Simulation summary

pristine monoclinic HfO₂(1̄11), surface Hf atom (bonded to H and 6 O; 0.8 Å below the adsorbate-free surface's top heavy atom) beside reacted SiH4 (split into SiH3 (on O) and H (on Hf)), at a coverage of 0.76/nm²
functional: PBEsol ΔSCF on r²SCAN+rVV10 geometries
remark: its lab check passed, but had no case like this; its calibration, in a metal, may not carry over; other products may be lower; less sure for a transition metal in a compound
binding energy Eb of the hafnium 4f7/2 level with respect to the vacuum level of the surface without adsorbates (calibrated to one measured line): 20.83 eV